crystal & symmetry & system & theory & remark & result \\
\hline
TaW & Cmmm & -1.2% biaxial strain in the (001) plane & PET-OMat-S (machine-learned potential) & without LO-TO splitting & top zone-centre optical mode 189 cm⁻¹ \\
BaGa$_{2}$As$_{2}$ & P2$_{1}$/c & (001) in-plane biaxial strain of -1.2% & GLLB-SC & - & calculated energy band gap 1.94 eV \\